Simulation summary

Within r²SCAN, the lutetium gold oxide LuAuO2 (space group R-3m) is found to have a mass density of 10.64 g/cm^3, an E_hull (compound itself excluded from the hull) of 56 meV/atom and a cohesive energy (E_coh) of 5.73 eV/atom.

Within r²SCAN, the magnesium titanium oxide Mg22Ti6O27 (space group Cmmm) is found to have a mass density of 3.99 g/cm^3, an E_hull (compound itself excluded from the hull) of 33 meV/atom, a cohesive energy (E_coh) of 5.45 eV/atom and a total DOS at the Fermi energy of 0.10 per eV per atom.

Within r²SCAN, the yttrium hafnium fluoride YHfF7 (space group P21) is found to have a mass density of 4.82 g/cm^3, an E_hull (compound itself excluded from the hull) of 14 meV/atom and a cohesive energy (E_coh) of 6.09 eV/atom.

intermetallic Co7Ni3 (space group Amm2) was studied in r²SCAN, where its mass density equals 9.15 g/cm^3, its E_hull (compound itself excluded from the hull) equals 22 meV/atom, its cohesive energy (E_coh) equals 4.70 eV/atom and its total DOS at the Fermi energy equals 0.74 per eV per atom.

intermetallic Co3RhSn4 (space group P-62m) was studied in r²SCAN, where its mass density equals 8.80 g/cm^3, its E_hull (compound itself excluded from the hull) equals 76 meV/atom, its cohesive energy (E_coh) equals 4.16 eV/atom and its total DOS at the Fermi energy equals 0.35 per eV per atom.

Within r²SCAN, the thallium yttrium bismuth oxide TlY2BiO7 (space group C2) is found to have a mass density of 7.51 g/cm^3 and a cohesive energy (E_coh) of 5.19 eV/atom.

Within r²SCAN, the rubidium zinc gallium sulfide RbZn3GaS5 (space group C2) is found to have a mass density of 3.79 g/cm^3, an E_hull (compound itself excluded from the hull) of 0 meV/atom and a cohesive energy (E_coh) of 3.37 eV/atom.

Within r2SCAN+U, the chromium titanium oxide Cr2Ti2O7 (space group P-1) is found to have a mass density of 4.60 g/cm^3 and an E_hull (compound itself excluded from the hull) of 13 meV/atom.

Within r2SCAN+rVV10, Cs2Mo3Re3Sb3Se3 (space group P-6) is found to have a mass density of 7.48 g/cm^3, an E_hull (compound itself excluded from the hull) of 140 meV/atom and a cohesive energy (E_coh) of 4.68 eV/atom.

Within r²SCAN, Lu4Ni3Si2PI (space group P-6m2) is found to have a mass density of 8.64 g/cm^3, an E_hull (compound itself excluded from the hull) of 67 meV/atom, a cohesive energy (E_coh) of 5.12 eV/atom and a total DOS at the Fermi energy of 0.47 per eV per atom.

the vanadium oxide V2O5 (space group Fdd2) was studied in r²SCAN, where its mass density equals 2.36 g/cm^3, its E_hull (compound itself excluded from the hull) equals 52 meV/atom and its cohesive energy (E_coh) equals 5.79 eV/atom. When V2O5 (Pmmn) is measured, the density is 3.36 g/cm³ (293 K). When V2O5 (orthorhombic, Pmmn) is measured, the cohesive energy is 3802 kJ/mol (atomization energy at 0 K).

Within r2SCAN+rVV10, Na2Si4O9 (space group P-1) is found to have a mass density of 2.48 g/cm^3, an E_hull (compound itself excluded from the hull) of 34 meV/atom and a cohesive energy (E_coh) of 5.99 eV/atom. In experiments on Na2Si4O9 (ertixiite, cubic), the density is 2.35 g/cm³.

Ag2Sc2SF6 (space group Fd-3m) was studied in r²SCAN, where its mass density equals 4.42 g/cm^3, its E_hull (compound itself excluded from the hull) equals 79 meV/atom and its cohesive energy (E_coh) equals 5.04 eV/atom.

Within r²SCAN, CuAlSi2N4 (space group Pc) is found to have a mass density of 4.26 g/cm^3, an E_hull (compound itself excluded from the hull) of 85 meV/atom and a cohesive energy (E_coh) of 5.57 eV/atom.

Within r²SCAN, the niobium gold carbide Nb2Au2C (space group P-3m1) is found to have a mass density of 12.60 g/cm^3, a cohesive energy (E_coh) of 5.83 eV/atom and a total DOS at the Fermi energy of 0.359 per eV per atom.

Within r²SCAN, intermetallic ZrPtAu (space group P-4m2) is found to have a mass density of 14.83 g/cm^3, an E_hull (compound itself excluded from the hull) of 20 meV/atom, a cohesive energy (E_coh) of 5.89 eV/atom and a total DOS at the Fermi energy of 0.31 per eV per atom.

the tantalum gold sulfide Ta14AuS2 (space group I4/mmm) was studied in r²SCAN, where its mass density equals 14.98 g/cm^3, its E_hull (compound itself excluded from the hull) equals 124 meV/atom, its cohesive energy (E_coh) equals 7.27 eV/atom and its total DOS at the Fermi energy equals 0.89 per eV per atom.

the cerium lutetium antimonide CeLuSb2 (space group R-3m) was studied in r²SCAN, where its mass density equals 7.48 g/cm^3, its E_hull (compound itself excluded from the hull) equals 6 meV/atom, its cohesive energy (E_coh) equals 4.65 eV/atom and its total DOS at the Fermi energy equals 0.29 per eV per atom.

Within r2SCAN+U, the nickel platinum iridium oxide Ni2PtIrO8 (space group Cmmm) is found to have a mass density of 8.41 g/cm^3, an E_hull (compound itself excluded from the hull) of 13 meV/atom and a total DOS at the Fermi energy of 0.28 per eV per atom.

Within r2SCAN+rVV10, Y2CICl (space group P321) is found to have a mass density of 4.70 g/cm^3, an E_hull (compound itself excluded from the hull) of 25 meV/atom and a cohesive energy (E_coh) of 5.35 eV/atom.

Within r2SCAN+rVV10, SrBiO2Cl (space group Cmcm) is found to have a mass density of 6.18 g/cm^3, an E_hull (compound itself excluded from the hull) of -56 meV/atom and a cohesive energy (E_coh) of 4.60 eV/atom.

PbSeO3 (space group P21/m) was studied in r2SCAN+rVV10, where its mass density equals 7.14 g/cm^3, its E_hull (compound itself excluded from the hull) equals -63 meV/atom and its cohesive energy (E_coh) equals 4.03 eV/atom. Experiment gives it a density of 7 g/cm³ (monoclinic, 298 K).

Within r²SCAN, RbK3Li12Nb16O32 (space group P-3m1) is found to have a mass density of 5.74 g/cm^3, an E_hull (compound itself excluded from the hull) of 23 meV/atom and a cohesive energy (E_coh) of 5.89 eV/atom.

Y2Ge3Te6 (space group C2/m) was studied in r2SCAN+rVV10, where its mass density equals 5.72 g/cm^3, its E_hull (compound itself excluded from the hull) equals 81 meV/atom and its cohesive energy (E_coh) equals 3.99 eV/atom.